{"compound": "Ag3AsS4", "space_group": "Pmn21", "system": "+2.25% shear strain between [100] and [010]", "method": "HSE", "average distance from each atom to its closest neighbor [Å]": 2.318, "minimum first-shell distance around As [Å]": 2.174, "largest As–ligand distance in the first coordination shell [Å]": 2.190}